compound; space group; system; method; remark; phonon mean free path at 50% cumulative thermal conductivity [nm]
ZnInGaO4; R3m; Si on Ga's site, ordered model, charge +1, no free-carrier scattering, 1e20 defects/cm³, 300 K, relaxation-time approximation; HSE06 (partly with r²SCAN force constants) + T-matrix and Boltzmann transport; "the same calculation in r2SCAN missed its lab check on dopants that give free carriers; the defect's scattering is probably a little low; the real, disordered material conducts heat much less well"; 150